First-principles data

| compound | symmetry | method | out-of-plane (c-axis) ρλ product [10⁻¹⁶ Ω m²] |
|---|---|---|---|
| Ga₃Hf₂Zn | R-3m | r2SCAN | 24.30 |